Formula, System, Functional, Result
gaseous Ga(allyl)Cl2, -, PBE0-D3(BJ), "shortest Ga-C distance, centre to ligand 1.953 Å; longest Ga-C bond length, centre to ligand 3.715 Å; r(Ga-Cl) between the central atom and the ligand 2.131 Å; IAO atomic charge at the Ga center 0.86 e; QTAIM charge on the central Ga 1.48 e"
gaseous Ga(C5Me5)Me⁻, "singlet, rearranged, anion of: methyl(pentamethylcyclopentadienyl)gallium", ωB97X-D3(BJ), shortest Ga–C interatomic distance 2.114 Å